Calculated properties

## cubic CuMn₄InSe₈ [#216]
r2SCAN results
μ_Cu: -0.17 μ_B
μ_In: 0.04 μ_B
μ_Mn: 4.00 μ_B

## Cr2Ni9Sb [P4/mmm]
r2SCAN results
μ_Cr: 2.58 μ_B

## tetragonal Am₂GeMoO₈ [#82]
r2SCAN results
μ_Mo: 0.07 μ_B

## cubic Ba₂LaPtO₆ [#225]
r2SCAN results
μ_Pt: 0.36 μ_B
μ_O: 0.08 μ_B

## rhombohedral Na₃Tl₃IrO₈ [#166]
r2SCAN results
μ_Ir: 0.52 μ_B

## cubic AgRhF₆ [#225]
r2SCAN results
μ_Ag: 0.08 μ_B
μ_Rh: 1.02 μ_B
μ_F: 0.10 μ_B

## rhombohedral NaAg₂CrBr₆ [#146]
r2SCAN+U+rVV10 results
μ_Cr: 2.93 μ_B

## cubic Ra₂NiNpO₆ [#225]
r2SCAN+U results
μ_Ni: 1.68 μ_B
μ_Np: 1.14 μ_B

## rhombohedral NaLi₂NpCl₆ [#146]
r2SCAN results
μ_Np: 3.69 μ_B

## monoclinic TiPdCu₂Zn [#11]
r2SCAN results
μ_Ti: 0.16 μ_B

## tetragonal HfFe₄Ni₁₅ [#123]
r2SCAN results
μ_Hf: -0.05 μ_B

## tetragonal La₄ZrSn₃ [#140]
r2SCAN results
μ_La: 0.13 μ_B
μ_Zr: 0.70 μ_B

## cubic Ra₂MnCmO₆ [#225]
r2SCAN+U results
μ_Mn: 2.90 μ_B
μCm: 5.73 μ_B
μ_O: -0.10 μ_B

## tetragonal Sc₅CoIr₄ [#123]
r2SCAN results
μ_Co: 1.31 μ_B

## tetragonal Fr₂CuO₂ [#139]
r2SCAN+rVV10 results
μ_Cu: 0.38 μ_B
μ_O: 0.29 μ_B

## BaNp6F25 [R-3m]
r2SCAN+U results
μ_Np: 2.78 μ_B